First-principles data

formula  symmetry  system  theory  remark  result
LaAgSi  Cmcm  -  r2SCAN  -  bulk modulus 80 GPa
B-type Sc2O3  C2/m  Se substituting for O (site 3 of 5), 1 in 27  HSE06  -  a 13.39 Å; unit-cell parameter b 3.208 Å; c-axis lattice parameter 8.083 Å; average nearest-neighbor distance at the 4-coordinate dopant site 2.509 Å; per-atom volume change ΔV/V_0 3.354 %
Sn12GeSiO16  P3m1  neutral O vacancy (site 6 of 8), 30-atom cell, from the pure elements  PBEsol  -  formation enthalpy 3.6 eV
Sc4CoNi3  P4/mmm  -  HSE06  -  calculated bandgap energy 0.0 eV
Ca4Au5In  P4/mmm  neutral Au on the Ca site (Au_Ca) (14-fold site), 40-atom cell, from the pure elements  MACE-MPA-0 (machine-learned potential)  -  formation enthalpy 1.5 eV
Na10SrSn12  I-43m  neutral interstitial H atom (H_i), 46-atom cell  vdW-DF-C09  -  calculated largest E_g near the Fermi energy 0.556 eV; calculated energy gap between occupied and unoccupied states 0.000 eV
Zn2SeTe  P3m1  neutral Zn vacancy (site 6 of 8), 48-atom cell, from the pure elements  BEEF-vdW  doubtful: it includes the strain energy of another functional's geometry  formation enthalpy 1.5 eV
Sc2Rh5B2Si  P4/mbm  C atom occupying a B lattice site (C_B), 1 in 8  N12  -  average DOS within approximately ±0.4 eV of the Fermi level 0.299 states/eV per atom
KNaCu2Te2  P-3m1  (11-20) surface, 8.8 Å film  HSE06  -  ionization potential 4.8 eV
V3Au2  I4/mmm  neutral Au monovacancy (v_Au), 25-atom cell  r2SCAN  -  average DOS within approximately ±0.4 eV of the Fermi level 0.802 states/eV per atom
Cu2CdGeSTe3  Cm  P atom occupying a Te lattice site (P_Te) (site 1 of 2), 1 in 12  r2SCAN  -  calculated largest E_g near the Fermi energy 0.282 eV; calculated energy gap between occupied and unoccupied states 0.000 eV
Ta2CSb2  R-3m  sheet, 2 layers  r2SCAN+D3(BJ)  -  average DOS within approximately ±0.2 eV of the Fermi level 0.403 states/eV per atom
Sb2Se2Te  R-3m  Br substituting for Te, 1 in 7  HSE06+D3(BJ)  -  calculated largest E_g near the Fermi energy 0.685 eV; calculated energy gap between occupied and unoccupied states 0.000 eV
VCr  Imma  (110)-oriented surface, 3.5 Å film  PBEsol  doubtful  workfunction 4.3 eV
Sc3Au2Cu  P-3m1  -  PBEsol  -  average DOS within approximately ±0.4 eV of the Fermi level 0.836 states/eV per atom
Nb2CrMn  Fm-3m  (110)-oriented surface, 6.5 Å film  r2SCAN  -  magnetic moment per atom 0.7 μB per atom
3R-silver indium oxide  -  Al atom occupying an Ag lattice site (Al_Ag), 1 in 16  HSE06  doubtful  calculated energy gap between occupied and unoccupied states 0.220 eV
Zn8S3Te5  Pm  -  PBEsol  -  calculated largest E_g near the Fermi energy 0.483 eV; calculated energy gap between occupied and unoccupied states 0.483 eV
rubidium hafnium chloride (Rb2HfCl6)  -  slab model of the (10-11) surface, about 12 Å thick ({111} on the underlying cubic axes), with Cs for the outermost Rb  HSE06  -  calculated bandgap energy 5.6 eV
Sr2Sb2Te  I4/mmm  (100)-oriented surface, 4.3 Å film  r2SCAN  -  average nearest-neighbor distance 3.087 Å; film thickness (nucleus to nucleus) 4.811 Å; smallest interatomic separation 2.953 Å
InGa3P3Sb  P3m1  Zn atom occupying a Ga lattice site (Zn_Ga) (next to 1 P and 3 Sb), 1 in 12  r2SCAN+rVV10  doubtful: the moment doesn't fit the electron count, so bands are partly filled on this k-mesh  total spin magnetic moment of the cell 0.556 μ_B; largest local magnetic moment (spin contribution) 0.069 μ_B
chalcopyrite BeGeAs2  -  -  r2SCAN  -  electron effective mass 0.31 m₀
CoPdNi2  I-4m2  (100) surface, 8.9 Å film  HSE06  doubtful: the run may have ended in a false, metastable or unconverged electronic or spin state  workfunction 4.3 eV
La10Ge3As3  P31m  neutral La vacancy (next to 3 As, 3 Ge and 8 La), 48-atom cell  HISS  -  average DOS within approximately ±0.4 eV of the Fermi level 0.705 states/eV per atom